HfSc5Ru8In2 in P2/m by PBEsol => volume 16.0 Å³/atom
Hf3CdHg2Ga6 in C2/m, 6 GPa by r2SCAN => volume 17.2 Å³/atom